r²SCAN-D4//PBE0-D3(BJ) predicts that the gas-phase reaction AlH2(OtBu) → AlH + tBuOH (remark: not checked against measurements) has a 298 K reaction enthalpy of 273.1 kJ/mol.

ωB97M-V//ωB97X-D3(BJ) gives the bimolecular gas-phase abstraction step Cl + AlH(CH<sub>3</sub>)<sub>2</sub> → AlH(CH<sub>2</sub>)(CH<sub>3</sub>) + HCl a ΔH<sub>r</sub>(T = 298 K) of -20.8 kJ/mol, a Gibbs free energy of reaction at 100 °C and 1 bar of -28.1 kJ/mol, a Gibbs free energy of reaction at 200 °C and 1 bar of -30.6 kJ/mol, a Gibbs free energy of reaction at 300 °C and 1 bar of -33.2 kJ/mol and a Gibbs free energy of reaction at 400 °C and 1 bar of -35.9 kJ/mol.

PW6B95-D3(BJ)//ωB97X-D3(BJ) predicts that the gas-phase ligand exchange CuCl + SiH3N(CH3)2 → Cu(N(CH3)2) + SiH3Cl (remark: not checked against measurements) has a ΔH<sub>r</sub>(T = 298 K) of 106.0 kJ/mol.

ωB97M-V//PBE0-D3(BJ) gives the gas-phase reaction Ni(acac)2 → Ni(CH3C(O)CHCO)(acac) + CH3 (acac: acetylacetonate) (remark: not checked against measurements; spin-contaminated; a ground state's spin is unsure) a ΔH<sub>r</sub>(T = 298 K) of 329.1 kJ/mol.

ωB97M-V//ωB97X-D3(BJ) gives the protolytic elimination of HCl from WOCl<sub>4</sub> + H<sub>2</sub>O<sub>2</sub> to form WO(OOH)Cl<sub>3</sub> in the gas phase (remark: this method missed its lab check on transition metals' reaction enthalpies) a ΔH<sub>r</sub>(T = 298 K) of -17.9 kJ/mol, a Gibbs free energy of reaction at 100 °C and 1 bar of -13.2 kJ/mol, a Gibbs free energy of reaction at 200 °C and 1 bar of -12.2 kJ/mol, a Gibbs free energy of reaction at 300 °C and 1 bar of -11.3 kJ/mol and a Gibbs free energy of reaction at 400 °C and 1 bar of -10.6 kJ/mol.

r²SCAN+rVV10//PBE0-D3(BJ) predicts that the gas-phase reaction Al(N(CH3)2)2Cp → AlH(N(CH3)2)Cp + CH3NCH2 (remark: not checked against measurements) has a ΔH<sub>r</sub>(T = 298 K) of 152.4 kJ/mol.

PBE0-D3(BJ)//ωB97X-D3(BJ) gives the gas-phase insertion Ru(CH3)Cp(CO)2 + SiH2 → Ru(SiH2CH3)Cp(CO)2 (remark: the same calculation in ωB97M-V missed its lab check on transition metals' reaction enthalpies) a ΔH<sub>r</sub>(T = 298 K) of -370.5 kJ/mol.

r²SCAN-D4//ωB97X-D3(BJ) gives the gas-phase addition of SiH<sub>4</sub> to WOF<sub>4</sub> to form WH(SiH<sub>3</sub>O)F<sub>4</sub> (remark: not checked against measurements) a ΔH<sub>r</sub>(T = 298 K) of 12.9 kJ/mol.

PBE0-D3(BJ)//ωB97X-D3(BJ) predicts that the formation of W(NH<sub>2</sub>)<sub>2</sub>(CO)<sub>5</sub> from W(CO)<sub>5</sub> and N<sub>2</sub>H<sub>4</sub> by gas-phase oxidative addition (remark: the same calculation in ωB97M-V missed its lab check on transition metals' reaction enthalpies; a species has a lower, rearranged form) has a ΔH<sub>r</sub>(T = 298 K) of -95.5 kJ/mol.

r²SCAN-D4//PBE0-D3(BJ) gives the gas-phase reaction Zr(OtBu)4 → Zr(OH)(OtBu)3 + Me2C=CH2 (remark: not checked against measurements) a 298 K reaction enthalpy of 76.2 kJ/mol.

r²SCAN-D4//PBE0-D3(BJ) predicts that the gas-phase reaction Al(acac)I2 → Al(CH3C(O)CHC(CH2)O)I + HI (acac: acetylacetonate) (remark: not checked against measurements) has a ΔH<sub>r</sub>(T = 298 K) of 284.2 kJ/mol.

PBE0-D3(BJ) predicts that the gas-phase reaction PtF2 → PtF + F (remark: not checked against measurements; spin-orbit coupling is treated only roughly) has a ΔH<sub>r</sub>(T = 298 K) of 428.2 kJ/mol and a ΔrS at 298 K, 1 bar of 141 J/(mol K).

PBE0-D3(BJ)//ωB97X-D3(BJ) predicts that the gas-phase oxidative addition CoCp(CO) + CH3OH → CoH(CH3O)Cp(CO) (remark: the same calculation in ωB97M-V missed its lab check on transition metals' reaction enthalpies) has a ΔH<sub>r</sub>(T = 298 K) of 58.6 kJ/mol.

CCSD(T)//PBE0-D3(BJ) gives the gas-phase reaction MgEt2 + H2O → MgEt(OH) + C2H6 (remark: not checked against measurements) a 298 K reaction enthalpy of -156.8 kJ/mol.

r²SCAN-D4//ωB97X-D3(BJ) gives the gas-phase reaction Mo(cyclo[CH2CHCHCHCHCHCH])(CO)2 + Si(NH2)4 → MoH(cyclo[CH2CHCHCHCHCHCH])(NHSi(NH2)3)(CO)2 (second reactant: a molecular model of an amino group; surface modeled: silicon nitride) (remark: not checked against measurements) a ΔH<sub>r</sub>(T = 298 K) of -30.1 kJ/mol.

ωB97M(2)//PBE0-D3(BJ) predicts that the gas-phase reaction ZnCl(OtBu) → ZnCl(OH) + Me2C=CH2 (remark: not checked against measurements) has a 298 K reaction enthalpy of 63.9 kJ/mol.